When Er5Pt4 [R-3m] is calculated with r²SCAN (remark: 4f levels left out), the calculated bandgap is 0.00 eV.

We ran r²SCAN on GaSb–GaAs alloy (20% GaAs) doped with Zn to 10^19.18 cm⁻³, grown at 550 °C, anion share 0.5 and a hydrogen partial pressure of 10^−1 bar, with a post-growth anneal at 450 °C and found that its log₁₀ of the free-hole density n_h in cm⁻³ is 19.18 and its thermodynamic supersaturation is -0.653 eV.

We ran HSE on bismuth(III) chloride [Pnma] and found that its calculated smallest direct band-gap energy E_g,dir is 4.46 eV.

We ran r²SCAN on Gd₅Ni₃ [I4/mcm] and found that its largest atomic magnetic moment is 7.31 Bohr magnetons, its magnetization is 2.46 T, its magnitude of the spin polarisation of the Fermi-level density of states is 45 % and its E(lowest non-FM order) − E(FM) is 5 meV per magnetic atom.

When SiH2Cl(SMe), 300 °C is calculated with B3LYP-D3(BJ) saddle energies with OrbMol vibrations in transition-state theory, the log10 of the oxide selectivity is -4.55.

When the (001) surface of ScOI [P4/nmm] is calculated with r²SCAN+D4, the specific surface energy is 0.11 J m⁻².

When trisodium orthovanadate [I4̄3m] is calculated with r²SCAN, the density is 3.05 g/cm³, the E_compound − E_competing phases is 86 meV atom⁻¹ and the E_coh per atom is 4.67 eV/atom. When Na3VO4 (cubic) is measured, the density is 2.722 g/cm³.

We ran r²SCAN on AlHO [I4/mmm] and found that its heat of formation is -1.82 eV/atom.